We ran transition-state theory on rev-vdW-DF2//r²SCAN+rVV10 on tetrakis(dimethylamido)molybdenum adsorbed on a full inhibitor layer of acetylacetone (enol) (bound by Hacac → C5H7O2* + ½ H2; 3.3 per nm²) on clean molybdenum (110) surface (in-plane cell area 1.54 nm², pressure of the gas 10 Pa) (remark: not checked against measurements; with estimated vibrations) and found that its log10 of the equilibrium fractional coverage by the intact molecule at 250 °C, ignoring reactions is -9.6.
When HfCl4 adsorbed on a full inhibitor layer of hexafluoroacetylacetone (enol) (bound by Hhfac + NH2* → C5HO2F6* + NH3; 1.7 per nm²), less one molecule per cell, on amorphous Si₃N₄ film surface with NH₂ and NH site densities of 4.3 and 4.3 nm⁻², respectively (in-plane cell area 1.16 nm², pressure of the gas 10 Pa) is calculated with transition-state theory on ωB97M-V//r²SCAN+rVV10 (remark: not checked against measurements; one patch of a glass that a learned potential made; the slab has a lower form; with estimated vibrations), the log10 of the equilibrium fractional coverage by the intact molecule at 250 °C, ignoring reactions is 0.0.
When bis(ethylcyclopentadienyl)ruthenium adsorbed on a full inhibitor layer of 2,2,6,6-tetramethyl-3,5-heptanedione (enol) (bound by Hthd → C11H19O2* + ½ H2; 1.9 per nm²) on clean ruthenium (0001) surface (in-plane cell area 1.57 nm², pressure of the gas 10 Pa) is calculated with transition-state theory on optB88-vdW//r²SCAN+rVV10 (remark: not checked against measurements; with estimated vibrations), the log10 of the equilibrium fractional coverage by the intact molecule at 250 °C, ignoring reactions is -7.4.
When tricarbonyl(trimethylenemethane)ruthenium adsorbed on a full inhibitor layer of ethanol (bound by EtOH → C2H5O* + ½ H2; 6.7 per nm²) on bare TiN(100) (1.78 nm² cell, gas at 10 Pa) is calculated with transition-state theory on rev-vdW-DF2//r²SCAN+rVV10 (remark: not checked against measurements; its electronic state is in doubt; with estimated vibrations), the log10 of the equilibrium fractional coverage by the intact molecule at 250 °C, ignoring reactions is -11.1.